First-principles data

NbSc2Si2 in P4/mbm, zirconium substituting for niobium, 1/6 substitution
functional: r2SCAN meta-GGA
near-Fermi-level density of states (DOS, window half-width ≈ 0.4 eV): 0.771 states/eV per atom

Zn3Sr in C2/m, (100)-oriented surface, 10.6 Å slab
functional: DFT (PBEsol)
near-Fermi-level density of states (DOS, window half-width ≈ 0.4 eV): 0.519 states/eV per atom

TiNiCu4Al2 in Pmmm, Ge substituting for Al (next to 2 Al, 8 Cu and 2 Ti), under +1% of biaxial strain in the (010) plane ({100} on the underlying tetragonal axes), 25% Ge
functional: DFT-LDA
near-Fermi-level density of states (DOS, window half-width ≈ 0.4 eV): 0.561 states/eV per atom

Zn3RuCa2 in R-3m, zirconium substituting for calcium, 1/8 substitution
functional: DFT (PBEsol)
near-Fermi-level density of states (DOS, window half-width ≈ 0.4 eV): 0.539 states/eV per atom

TiZr3Te8 in C2/m, neutral tellurium monovacancy (site 3 of 4), 24-atom host supercell
functional: r2SCAN+D3(BJ)
near-Fermi-level density of states (DOS, window half-width ≈ 0.4 eV): 0.466 states/eV per atom

AlB2-type NbB2 in P6/mmm, yttrium substituting for niobium, Y doping level: 6.25%
functional: r2SCAN meta-GGA
near-Fermi-level density of states (DOS, window half-width ≈ 0.4 eV): 0.308 states/eV per atom

SnGeSi3 in R-3m, Mg substituting for Sn, 1 in 6
functional: DFT (PBEsol)
remark: doubtful: it relaxed to a cell whose proportions differ from the given one's by over 8%
near-Fermi-level density of states (DOS, window half-width ≈ 0.4 eV): 0.160 states/eV per atom

Nb2GaC MAX phase in P63/mmc, Si substituting for Ga, 1 in 8
functional: MGGAC
near-Fermi-level density of states (DOS, window half-width ≈ 0.4 eV): 0.383 states/eV per atom

ZrNbSe2Te2 in P2/m, Sb substituting for Te, 1 in 8
functional: rVV10
near-Fermi-level density of states (DOS, window half-width ≈ 0.4 eV): 0.576 states/eV per atom

AlB7P6As2 in P3m1, neutral phosphorus monovacancy (site 3 of 6), 48-atom host supercell
functional: MS1
near-Fermi-level density of states (DOS, window half-width ≈ 0.4 eV): 0.185 states/eV per atom

Ga4InAs2Sb3 in R3m, selenium substituting for antimony (site 3 of 3), 1/9 substitution
functional: DFT-LDA
near-Fermi-level density of states (DOS, window half-width ≈ 0.4 eV): 0.143 states/eV per atom

In3Pd2 in P-3m1, yttrium substituting for indium (11-fold site), 1/18 substitution
functional: HSE12s
near-Fermi-level density of states (DOS, window half-width ≈ 0.4 eV): 0.260 states/eV per atom

La8Ge5As in I-4
functional: HISS
near-Fermi-level density of states (DOS, window half-width ≈ 0.4 eV): 0.540 states/eV per atom

TaWS4 in R3m, P substituting for S (site 4 of 4), 1 in 16
functional: HSE12s
near-Fermi-level density of states (DOS, window half-width ≈ 0.4 eV): 0.277 states/eV per atom

Pd5NbMg4 in P4/mmm
functional: DFT-LDA
near-Fermi-level density of states (DOS, window half-width ≈ 0.4 eV): 0.419 states/eV per atom

RhCa3Sr in R-3m, zirconium substituting for calcium, 1/21 substitution
functional: r2SCAN meta-GGA
near-Fermi-level density of states (DOS, window half-width ≈ 0.4 eV): 0.723 states/eV per atom

GaZn3Hf2 in Fmmm, magnesium substituting for zinc (site 2 of 2), 1/18 substitution
functional: r2SCAN meta-GGA
near-Fermi-level density of states (DOS, window half-width ≈ 0.4 eV): 0.406 states/eV per atom

Sc3Ge2 in R-3
functional: DFT (PBEsol)
near-Fermi-level density of states (DOS, window half-width ≈ 0.4 eV): 0.789 states/eV per atom

Al8C3N4 in R-3m, boron substituting for carbon (6-fold site), B doping level: 16.7%
functional: vdW-DF3-opt2
near-Fermi-level density of states (DOS, window half-width ≈ 0.4 eV): 0.106 states/eV per atom

Cu4In3Sn in Pmm2, neutral Cu vacancy (next to 2 Cu, 3 In and 4 Sn), 32-atom cell
functional: r2SCAN+SOC
near-Fermi-level density of states (DOS, window half-width ≈ 0.4 eV): 0.318 states/eV per atom

VNb4TaC3 in P3m1, nitrogen substituting for carbon (next to 3 Nb and 3 V), 1/12 substitution
functional: DFT (PBEsol)
near-Fermi-level density of states (DOS, window half-width ≈ 0.4 eV): 0.493 states/eV per atom

Zn2MoHf2 in Cmmm, titanium substituting for molybdenum, 1/7 substitution
functional: HSE06 hybrid DFT
near-Fermi-level density of states (DOS, window half-width ≈ 0.4 eV): 0.506 states/eV per atom

FeCo3Ni8 in P-31m, Cu substituting for Ni (next to 3 Fe and 9 Ni), 1 in 24
functional: r2SCAN+rVV10
near-Fermi-level density of states (DOS, window half-width ≈ 0.4 eV): 0.905 states/eV per atom
spin polarization around the Fermi energy: -66.67 %
net μ_spin per cell: 41.02 μ_B
largest single-site spin moment (m_max): 3.094 μ_B

lautite (CuAsS) in Pnma, tin substituting for arsenic, 1/16 substitution
functional: BLYP
near-Fermi-level density of states (DOS, window half-width ≈ 0.4 eV): 0.145 states/eV per atom

Ca3In12Sn in P4/mmm
functional: HISS
near-Fermi-level density of states (DOS, window half-width ≈ 0.4 eV): 0.405 states/eV per atom

Mo2NbTiN4 in P-6m2, neutral niobium monovacancy, 32-atom host supercell
functional: HSE06 hybrid DFT
near-Fermi-level density of states (DOS, window half-width ≈ 0.4 eV): 0.406 states/eV per atom

Pd14MgSb in P4/mmm, cadmium substituting for palladium (site 1 of 5), 1/28 substitution
functional: OFR2
near-Fermi-level density of states (DOS, window half-width ≈ 0.4 eV): 1.060 states/eV per atom

Sc5Bi3S in P63/mcm, W substituting for Bi, 16.7% W
functional: r2SCAN+D3(BJ)-ATM
near-Fermi-level density of states (DOS, window half-width ≈ 0.4 eV): 0.576 states/eV per atom

PtRu2Sc3 in P-3m1, neutral platinum monovacancy, 36-atom host supercell
functional: HSE06 hybrid DFT
near-Fermi-level density of states (DOS, window half-width ≈ 0.4 eV): 0.396 states/eV per atom

BaSrCaAg3O6 in Cm
functional: r2SCAN meta-GGA
near-Fermi-level density of states (DOS, window half-width ≈ 0.4 eV): 0.156 states/eV per atom

InSbSe4 in P2/m, bromine substituting for selenium (next to 2 In, 1 Sb and 1 Se), 1/16 substitution
functional: DFT-LDA
near-Fermi-level density of states (DOS, window half-width ≈ 0.4 eV): 0.475 states/eV per atom

Al5Ru6Ti in I4/mmm, neutral aluminum monovacancy (site 2 of 3), 24-atom host supercell
functional: vdW-DF-cx
remark: doubtful
near-Fermi-level density of states (DOS, window half-width ≈ 0.4 eV): 0.854 states/eV per atom